## RuZnKCl6 (P312)
r²SCAN+rVV10 results
electron mass m* in the basal (ab) plane: 16 m0
electron effective mass along the c axis: 45 m0

## NpI4O12 (P42/n)
r²SCAN+rVV10 results
electron effective mass along the c axis: 13 m0

## Ca2AsCl (C2/c)
r²SCAN+rVV10 results
me* at 8° from the ab-plane normal: 0.42 m0
electron m* (∥ b): 0.48 m0
effective electron mass at 8° to the a direction: 0.51 m0

## OsTl3F8 (P63mc)
DFT (r2SCAN) results
electron mass m* in the basal (ab) plane: 9.0 m0